DFT results

Crystal, System, Functional, Remark, Result
cyclo[CCHCHCHCHCH] adsorbed on Si-terminated C49-TiSi2(021) (axes a < c < b), -, rev-vdW-DF2, -, shortest bond from adsorbate C to surface Si 1.92 Å; longest C-C bond length within the adsorbate 1.42 Å
CH3CH2CH2 adsorbed on the Si-terminated NbSi2(10-12) surface, -, rev-vdW-DF2, -, shortest bond from adsorbate C to surface Si 1.93 Å; shortest bond from adsorbate C to surface Nb 2.69 Å; shortest bond from adsorbate H to surface Nb 2.14 Å; longest C-C bond length within the adsorbate 1.54 Å
CH3CH2C adsorbed on Si-terminated NiSi2(111), -, rev-vdW-DF2, -, shortest bond from adsorbate C to surface Si 1.91 Å; shortest bond from adsorbate C to surface Ni 2.11 Å; longest C-C bond length within the adsorbate 1.53 Å; longest C-H bond length within the adsorbate 1.11 Å
CH2CCHC(ads) on NiSi(111) with Ni/Si termination, -, rev-vdW-DF2, -, shortest bond from adsorbate C to surface Si 1.85 Å; shortest bond from adsorbate C to surface Ni 2.09 Å; longest C-C bond length within the adsorbate 1.53 Å; longest C-H bond length within the adsorbate 1.10 Å
C2 adsorbate on the Co/Si-terminated CoSi(100) slab with a pre-existing Si adlayer of 15.4 atoms nm⁻², lateral cell area: 1.17 nm², rev-vdW-DF2, the surface itself rearranges, shortest bond from adsorbate C to surface Si 1.83 Å; C-C bond length within the adsorbate 1.45 Å
CNH adsorbed on Mo/Si-terminated tetragonal MoSi2(110), -, rev-vdW-DF2, -, shortest bond from adsorbate C to surface Si 1.90 Å; shortest bond from adsorbate C to surface Mo 2.25 Å; shortest bond from adsorbate N to surface Mo 2.22 Å; C-N bond length within the adsorbate 1.35 Å; N-H bond length within the adsorbate 1.03 Å
CNH2 adsorbed at the (011) face of PtSi with Si termination (axis convention b < a < c), -, rev-vdW-DF2, the surface itself rearranges, shortest bond from adsorbate C to surface Si 1.89 Å; C-N bond length within the adsorbate 1.33 Å; N-H bond length within the adsorbate 1.02 Å
CH3CH2CH2 adsorbed on Ni-terminated δ-Ni2Si(100) (axes b < a < c), -, rev-vdW-DF2, -, shortest bond from adsorbate C to surface Si 1.98 Å; shortest bond from adsorbate C to surface Ni 2.24 Å; shortest bond from adsorbate H to surface Ni 1.77 Å; C-H bond length within the adsorbate 1.16 Å; C-C bond length within the adsorbate 1.53 Å
SiC adsorbed on Si-terminated MnP-type RhSi(011) (axes b < a < c), -, rev-vdW-DF2, the surface itself rearranges, shortest bond from adsorbate C to surface Si 1.78 Å; shortest bond from adsorbate C to surface Rh 2.21 Å; shortest bond from adsorbate Si to surface Rh 2.46 Å; shortest bond from adsorbate Si to surface Si 2.71 Å; C-Si bond length within the adsorbate 1.83 Å
CH adsorbed on Si-terminated CoSi2(111) with 16.1 × 10¹⁴ atoms/cm² of predeposited Si, lateral cell area: 1.12 nm², rev-vdW-DF2, -, shortest bond from adsorbate C to surface Si 1.90 Å; C-H bond length within the adsorbate 1.10 Å
CCCCC adsorbed on Si-terminated Mo3Si(110), -, rev-vdW-DF2, -, shortest bond from adsorbate C to surface Si 1.77 Å; shortest bond from adsorbate C to surface Mo 2.16 Å; longest C-C bond length within the adsorbate 1.46 Å
CH3C(C)C(CH)CH3 adsorbed on Ru/Si-terminated CsCl-type RuSi(110), -, rev-vdW-DF2, -, shortest bond from adsorbate C to surface Si 1.82 Å; shortest bond from adsorbate C to surface Ru 2.07 Å; longest C-C bond length within the adsorbate 1.51 Å; C-H bond length within the adsorbate 1.14 Å
CH2N* on Si-terminated t-WSi2(112), -, rev-vdW-DF2, -, shortest bond from adsorbate C to surface Si 1.99 Å; shortest bond from adsorbate N to surface Si 1.76 Å; C-H bond length within the adsorbate 1.10 Å; C-N bond length within the adsorbate 1.46 Å
"CH3/Si(100) adsorption system, bare p(2×2) substrate with buckled dimers", "molecular adsorption, coverage 0.85 nm⁻²", r2SCAN+rVV10, -, shortest bond from adsorbate C to surface Si 1.88 Å; largest change in C-H bond length on adsorption 0.015 Å
CHCCHCHCHC adsorbed at the (011) face of IrSi with Si termination (axis convention b < a < c), -, rev-vdW-DF2, -, shortest bond from adsorbate C to surface Si 1.80 Å; shortest bond from adsorbate C to surface Ir 2.10 Å; longest C-C bond length within the adsorbate 1.44 Å
cyclo[CH2CH2CH2CHCH] adsorbed on Si-terminated Mo5Si3(110), -, rev-vdW-DF2, -, shortest bond from adsorbate C to surface Si 1.93 Å; longest C-C bond length within the adsorbate 1.56 Å
Si-terminated TiSi(210) slab with CH adsorbed (bulk axes b < c < a), -, rev-vdW-DF2, -, shortest bond from adsorbate C to surface Si 1.88 Å; shortest bond from adsorbate C to surface Ti 2.02 Å; C-H bond length within the adsorbate 1.10 Å
CNH adsorbed on the Si-terminated TaSi2(10-12) surface, -, rev-vdW-DF2, -, shortest bond from adsorbate C to surface Si 1.85 Å; shortest bond from adsorbate C to surface Ta 2.29 Å; shortest bond from adsorbate N to surface Si 1.87 Å; shortest bond from adsorbate N to surface Ta 2.33 Å; C-N bond length within the adsorbate 1.41 Å; N-H bond length within the adsorbate 1.03 Å